Computed values

Task: estimate the DFT (r2SCAN) result for V2AlB6 (P6/mmm).
Answer: ⟨V_Bader⟩(V) 8.3 Å³, ⟨V_Bader⟩(Al) 3.7 Å³ and ⟨V_Bader⟩(B) 8.6 Å³

Q: What does DFT (r2SCAN) give for CsCOF3 (cesium trifluoromethanolate) (P2_1/c)?
A: The electric field gradient (EFG) Vzz at cesium nuclei is -4.61 ×10²¹ V/m², the quadrupole asymmetry parameter for cesium is 0.22, the modulus of the cesium nuclear quadrupole coupling e²Qq/h is 0.382 MHz, the highest NQR transition frequency for Cs is 0.081 MHz, the electric field gradient (EFG) Vzz at carbon nuclei is -2.91 ×10²¹ V/m² and the quadrupole asymmetry parameter for carbon is 0.06.

Q: What does r2SCAN+U shifted to the HSE06 gap give for CaV2O4 (R3m)?
A: The long-wavelength index of refraction is 2.08, the ε∞ is 4.31, the refractive index n (λ = 589 nm) is 2.16, the Δn (long-wavelength limit) is 0.058, the birefringence at 589 nm is 0.092 and the direct absorption edge (α = 1 μm⁻¹) is 2.78 eV.

Task: estimate the r2SCAN+rVV10 result for C9H12N4O (P21).
Answer: me* along b 2.4 m_e, electron effective mass along an axis tilted 12 degrees from [10−1] 8.6 m_e and electron effective mass along an axis tilted 3 degrees from [101] 30 m_e

Task: estimate the DFT (r2SCAN) result for ZrNiPt6 (C2/m).
Answer: magnetic moment per atom 0.1 μB/atom

Q: What does DFT (r2SCAN) give for Gd2MoO6 (I4_1/acd)?
A: The B0 is 120 GPa.

Q: What does DFT (r2SCAN) give for TaAuAl (I4mm)?
A: The Ta 5d PDOS at EF (states/eV/Ta atom) is 1.05, the Au 5d PDOS at EF (states/eV/Au atom) is 0.14 and the Al 3p PDOS at EF (states/eV/Al atom) is 0.22.

Q: What does DFT (r2SCAN) give for K2CuP4O12 (Cc)?
A: The me* (DOS) is 21 m_e, the NC (300 K) is 2.3e+21 cm⁻³, the spacing of the two lowest conduction bands in the spin channel of the CBM is 0.00 eV, the separation between the spin-up and spin-down conduction band minima is 3.34 eV, the m*_DOS,h is 12 m_e and the effective density of states for holes at room temperature is 1.1e+21 cm⁻³.